Simulation summary

* rhombohedral KYO2 (R-3m): DFT (PBEsol) elastic constant C13 35.91 GPa, elastic constant C33 144.8 GPa, elastic constant C44 36.17 GPa, Poisson's ratio (Hill average) 0.245, longitudinal speed of sound in a polycrystal 6.159 km/s, transverse speed of sound in a polycrystal 3.579 km/s
* hexagonal K3Sb: GW (G0W0@PBE) calculated smallest direct gap 0.776 eV; vs measured: band gap 1.1 eV (hexagonal, Na3As type, n-type)
* tetragonal SnGeSi4 (I-4m2), +4.5% biaxial strain in the (001) plane: HSE06 hybrid DFT calculated smallest direct gap 0.260 eV
* hexagonal CaSe (P63/mmc): r2SCAN meta-GGA volume 32.0 Å³/atom
* GaAlN2 (P3m1): revPBE volume 11.6 Å³/atom
* AlB2-type VB2 (P6/mmm): DFT (PBE) (remark: without LO-TO splitting) top optical phonon 915 cm-1
* TaVN2 (Pmm2): PET-OMat-S (machine-learned potential) lowest optical phonon at the zone centre (negative if imaginary) 240.2 cm⁻¹
* rhombohedral CdZnSSe (R3m): PET-OMAD-S (machine-learned potential) energy of formation -0.62 eV/atom